Q: What does r²SCAN+rVV10 give for Ag6PaCl12 in R-3?
A: The Cl 3p-band center vs. E_F (occupied states) is -3.03 eV.

Task: estimate the r²SCAN+rVV10 result for La8Sb3As3 in C2.
Answer: Sb 5p-band center vs. E_F (occupied states) -2.55 eV, per-atom electron population of the occupied As(4s) states 1.5, As 4s-band center vs. E_F (occupied states) -10.58 eV, per-atom electron population of the occupied As(4p) states 3.7 and As 4p-band center vs. E_F (occupied states) -2.69 eV